{"compound": "YLaCa4Se6", "space_group": "C2/m, monoclinic", "method": "r2SCAN+SOC", "remark": "doubtful: it includes the strain energy of another functional's geometry", "Ca2LaSe3–Ca2YSe3 mixing energy (P-3m1 endmembers as reference) [meV/atom]": 4.634}
{"compound": "Cu3NaS2", "space_group": "P-3m1, trigonal", "method": "PBEsol", "elastic Debye temperature θD [K]": 220.1}
{"compound": "ZnHg2Cd2Se5", "space_group": "R3m, rhombohedral", "method": "HSE06", "computed band gap Eg [eV]": 0.62}
{"compound": "Ag3ZnCa6Ba2", "space_group": "I4mm, tetragonal", "method": "r2SCAN", "ΔHf [eV/atom]": -0.16}
{"compound": "Ga2In2NSb3", "space_group": "P3m1, trigonal", "system": "[11-20], [0001] shear strain component = +1.2%", "method": "r2SCAN", "lowest optical phonon frequency at Γ (imaginary shown as negative) [cm⁻¹]": 28.71}
{"compound": "CaInAsO", "space_group": "P63mc", "method": "r2SCAN", "mean atomic volume [Å^3/atom]": 21.3}
{"compound": "half-Heusler BiNiLu", "method": "PBEsol", "mean atomic volume [Å^3/atom]": 20.9}
{"compound": "Co2CdP2", "space_group": "I4/mmm, tetragonal", "system": "under biaxial strain of -0.75% in the (100) plane", "method": "r2SCAN+SOC", "mean atomic volume [Å^3/atom]": 13.1}
{"compound": "MgYCuZn", "space_group": "F-43m", "method": "HSE06", "elastic modulus C44 [GPa]": 39.21, "Poisson's ratio (Voigt–Reuss–Hill average)": 0.280, "longitudinal wave velocity of the polycrystalline aggregate [km s⁻¹]": 4.561, "transverse elastic wave velocity in the polycrystal [km s⁻¹]": 2.522, "elastic Debye temperature θD [K]": 312.0}
{"compound": "Co3KCs2Se6", "space_group": "C2/m, monoclinic", "method": "HSE06", "maximum phonon frequency at Γ (simulation cell) [cm⁻¹]": 289.5, "KCoSe2–CsCoSe2 mixing energy (R-3m endmembers as reference) [meV/atom]": 9.211}
{"compound": "LiPF6", "space_group": "Fm-3m, cubic", "method": "HSE06", "computed direct band gap [eV]": 10.35}
{"compound": "VTaCaO6", "space_group": "Cm, monoclinic", "method": "PBEsol", "remark": "doubtful", "mean atomic volume [Å^3/atom]": 16.1}